HSE06-D3(BJ)//r2SCAN+rVV10 run on Si(111), with one H on each top Si atom, etch step (*Si)GeCl3 + H2O(g) → *SiH + GeCl3(OH)(g) (H2O breaking the last Ge-Si back bond), 1.15 nm² cell (remark: r2SCAN+rVV10 missed its lab check on barriers) finished: forward barrier from the adsorbed state = 2.55 eV, transition-state energy relative to the separated reactants = 2.32 eV, Ea,rev (from adsorbed products) = 1.91 eV
rev-vdW-DF2 on r2SCAN+rVV10 geometries run on densified amorphous SiO2, reaction Si-O + H2O → Si-OH + H-O of one molecule with one Si-O bond, at one 1.63 Å bond picked as typical, with the attacked Si bonded to 4 O, and the leaving O to 2 Si at an angle of 131° to the bond (remark: barely checked against measurements; the glass is a bond-switching model; other bonds change too; probably about 0.2 eV too low, to judge by coupled cluster on molecules; includes the molecule's move from another atom, where it may react more easily; the attacked bond doesn't fully break) finished: activation energy relative to the molecule's lowest-energy state next to the bond = 1.69 eV